First-principles data

PET-MAD-S 1.6 (machine-learned potential) gives La6Te3SeS2 in C2/m an energy of formation of -2.11 eV per atom.

BLYP predicts that RhNi4Cu15 in P4/mmm (remark: doubtful: it includes the strain energy of another functional's geometry) has an energy of formation of 0.07 eV per atom.

r²SCAN gives LiBeN in P2_1/c an energy of formation of -1.00 eV per atom.

r²SCAN gives La3IrO7 in Cmcm an energy of formation of -2.86 eV per atom.

GGA-PBEsol predicts that Tl2O6BrCl in R3m has an energy of formation of -0.32 eV per atom.

r²SCAN predicts that CoNi2Cu2 in P-3m1 has an energy of formation of 0.02 eV per atom.

SOGGA11 predicts that CsRbK2Pt2Te4 in C2 has an energy of formation of -0.68 eV per atom.

r²SCAN predicts that TaNO in C2/m has an energy of formation of -2.16 eV per atom.

PET-OMat-S (machine-learned potential) predicts that a sheet of NbWSSe3 in Pmn21 (1 layer) (remark: doubtful: it includes the strain energy of another functional's geometry) has an energy of formation of -0.77 eV per atom.

HSE gives CaPt3Al2 in P6/mmm an energy of formation of -1.18 eV per atom.

MACE-MPA-0 (machine-learned potential) predicts that WRu3 in I4/mmm has an energy of formation of 0.00 eV per atom.

HSE predicts that Ba4HfZrO8 in Cmmm has an energy of formation of -3.28 eV per atom.

PET-OMat-S (machine-learned potential) gives Y4SnSbS2 in P2/m an energy of formation of -1.44 eV per atom.

MACE-MPA-0 (machine-learned potential) gives MgZr4Cu in P4/mmm an energy of formation of -0.07 eV per atom.

GGA-PBEsol gives CdHgMg2SSe3 in Cm an energy of formation of -0.81 eV per atom.

r²SCAN gives Cr4Ru8Be3Sn in Pm-3m an energy of formation of -0.05 eV per atom.